TiMnO₄ [P2₁/c] / WC (remark: doubtful: it includes the strain energy of another functional's geometry) / formation energy: -2.59 eV per atom
Mg₂Pt₅P₂ [P4/mmm] / GGA-PBEsol / formation energy: -0.71 eV per atom
Co₂Ni₂GaSb [P6̄m2] / MACE-MPA-0 (machine-learned potential) / formation energy: -0.08 eV per atom
CaO₄ [P2/m] / r²SCAN+D3(BJ) / formation energy: -1.08 eV per atom
chalcopyrite magnesium silicon arsenide [I4̄2d] / mBEEF / formation energy: -0.42 eV per atom
Ti₄AgAl₅ [P4/mmm] / TPSS (remark: doubtful: it includes the strain energy of another functional's geometry) / formation energy: -0.36 eV per atom
Ca3Ag3SbP2 [P-6] / PET-MAD-S 1.6 (machine-learned potential) / formation energy: -0.82 eV per atom
Y₆UO₁₂ [R3̄] / r²SCAN (remark: doubtful: it includes the strain energy of another functional's geometry) / formation energy: -3.90 eV per atom